Calculated properties

With DFT (r2SCAN), we obtain for a near-interface Al_Si defect on a Si DB site (three N neighbors) in the SiO2/Si3N4 stack (2.0 Å into the amorphous Si3N4 from interface 1) (remark: one site in one model; one charge is only metastable; the glass itself may hold the carrier; a nearby site is lower; a lower state of another sort isn't counted; the same calculation in HSE06 missed its lab check) a (-1/-2) charge transition level above the a-Si3N4 VBM of 3.64 eV.